Simulation summary

In4SbSe3 [I4/mmm] by r2SCAN+rVV10 => formation energy per atom -0.48 eV atom⁻¹
CuGa3As2Te2 [P-4m2] by hybrid DFT (HSE06) => calculated bandgap energy 0.92 eV
monoclinic ZrO2, gap: HSE06, wavelength: 589, thickness: 500 by r2SCAN with independent particles and HSE06's gap => spread of the absorption onset energy E_onset between polarisations 0.56 eV, abs. coeff. (589 nm) 0.00 per μm, maximum theoretical power conversion efficiency (PCE) of a solar absorber layer 500 nm thick 0.0 %, IPA optical dielectric constant 4.47, Abbe number Vd 39.4 [expt.: ZrO2 (phase not stated): electronic permittivity 4.8 (refractive index squared)]
tetragonal Sr2Zn3As2O2(105) slab [#139] by HSE06, as a correction to r2SCAN+rVV10 => IP (HSE06) 4.08 eV, depth of the HSE06 conduction band minimum below the vacuum level 2.58 eV
monoclinic Cu2ZnSnTe3Se [#8] by r2SCAN+rVV10 => elongation of the equilibrium morphology 1.02, flatness of the equilibrium crystal shape 1.084, percentage area of the main crystallographic form in the equilibrium habit 20 %, weighted surface energy γ̄ (Wulff shape) 0.50 J m⁻², E_f of a 5 nm nanoparticle -0.185 eV atom⁻¹, ECS sphericity 0.95
tetragonal MgGaAlSe4(110) slab [#82] by DFT (r2SCAN) => surface energy σ 0.55 J m⁻²
monoclinic Zr6CN5 [#12] by DFT (r2SCAN) => crystal density 7.12 g/cc, decomposition energy (negative if stable) 1 meV per atom, cohesion energy 7.29 eV atom⁻¹, N(EF) 0.27 per eV per atom
Na4BaTi2Si10B2O30 [P-1] by DFT (r2SCAN) => high-frequency dielectric constant ε∞ (r2SCAN) 2.77
trigonal TiV8W3(10-10) slab [#156] by DFT (r2SCAN) => surface energy σ 3.03 J m⁻²
RbNb3O6(TeO3)2 [Pbcm] by hybrid DFT (HSE06) => calculated smallest direct gap 3.94 eV, calculated Eg^SOC 3.85 eV
cubic Si3As4 [#215], neutral silicon monovacancy by DFT (r2SCAN) => vacancy-induced change in total magnetic moment 0.00 Bohr magnetons
BaCaAlF7 [P2/c] by hybrid DFT (HSE06) => calculated bandgap energy 9.61 eV